Calculations on Al on the Ga site in Ti$_{2}$Ga in I4/mmm (1 in 9) with r²SCAN yield a substitution energy of 0.3 eV.

With GGA-PBEsol, we obtain for Cu on the Pd site (site 1 of 7) in Mo$_{3}$Pd$_{13}$ in Amm2 (1 in 26) a substitution energy of 0.3 eV.

With HSE, we obtain for Ge on the C site in TlBC$_{4}$N$_{4}$ in C2/c (1 in 16) a substitution energy of 2.7 eV.

With HSE, we obtain for S on the Se site (site 2 of 2) in Sn$_{6}$Sb$_{2}$TeSe$_{3}$ in P-1 (1 in 9) (remark: doubtful: the cells may differ in a second way, such as a distortion that only some of them made, so their differences needn't come from the stated change) a substitution energy of -0.1 eV.

Calculations on Au on the Nb site (site 2 of 2) in monoclinic NbTe$_{2}$ (1 in 9) with vdW-DF2 (remark: doubtful: it includes the strain energy of another functional's geometry) yield a substitution energy of 1.4 eV.

Calculations on Ni on the Cr site in Cr$_{2}$GaN in P6$_{3}$/mmc (1 in 16) with GGA-PBEsol (remark: doubtful: the cells may be in different spin or electronic states, so their differences needn't come from the stated change) yield a substitution energy of 0.2 eV.

With r2SCAN+SOC, we obtain for Sb substituting for Sn in Y4CSn2 in I4/mmm (1 in 10) a substitution energy of -0.6 eV.

Calculations on Ni substituting for Co in Sc3CoAl5 in Amm2 (1 in 4) with AM05 (remark: doubtful: it includes the strain energy of another functional's geometry) yield a substitution energy of -0.3 eV.

With PET-MAD-S 1.6 (machine-learned potential), we obtain for P on the Te site (site 1 of 2) in Y$_{8}$GaTe$_{4}$S$_{3}$ in R-3m (1 in 8) a substitution energy of -0.3 eV.

With r2SCAN+D3(BJ), we obtain for Cl substituting for At (site 1 of 2) in LaFAt2 in R3m (1 in 14) a substitution energy of -1.3 eV.

With r²SCAN, we obtain for Ga substituting for S (site 3 of 8) in AsS2 in P21 (1 in 16) (remark: doubtful: it includes the strain energy of another functional's geometry) a substitution energy of 0.6 eV.

Calculations on Cu on the Al site in Ta$_{2}$AlC MAX phase in P6$_{3}$/mmc (1 in 8) with DFT-LDA (remark: doubtful: it includes the strain energy of another functional's geometry) yield a substitution energy of 1.3 eV.

Calculations on Sn on the Bi site (3-fold site) in CaBi$_{2}$TiO$_{6}$ in R3 (1 in 6) with PET-OMat-S+D3(BJ) (machine-learned potential) yield a substitution energy of 0.3 eV.

With GGA-PBEsol, we obtain for Cd on the Au site in SrAuP in P6$_{3}$/mmc (1 in 8) a substitution energy of 1.2 eV.

Calculations on Cl substituting for S in Cu2HgSnS2Se2 in C2 (1 in 8) with PBEsol+D3 (remark: doubtful: it includes the strain energy of another functional's geometry) yield a substitution energy of 0.3 eV.

With SevenNet-l3i5 (machine-learned potential), we obtain for Cu on the Co site (site 1 of 2) in MgCo in Fd-3m (1 in 12) a substitution energy of 0.7 eV.